gaseous Fe(mmp)3, mmp: 1-methoxy-2-methyl-2-propoxo by PBE0-D3(BJ) => shortest Fe-O distance, centre to ligand 1.832 Å, longest Fe-O bond length, centre to ligand 2.756 Å, intrinsic atomic orbital charge on the central Fe 1.73 e, QTAIM atomic charge q(Fe) at the central atom 1.87 e